Gd3Sb5O12 (I-43m, cubic) | r²SCAN | electrons per atom (filled shells, Sb 5p) 1.6 | band centre from the valence band top (filled shells, Sb 5p) -3.28 eV | electrons per atom (filled shells, O 2p) 5.0 | band centre from the valence band top (filled shells, O 2p) -2.78 eV
KNa2TlCl4 (P2/m, monoclinic) | r²SCAN+rVV10 | electrons per atom (filled shells, K 3p) 6.0 | band centre from the valence band top (filled shells, K 3p) -12.13 eV | electrons per atom (filled shells, Tl 6s) 1.9 | band centre from the valence band top (filled shells, Tl 6s) -3.14 eV | electrons per atom (filled shells, Tl 6p) 0.8 | electrons per atom (filled shells, Cl 3p) 5.7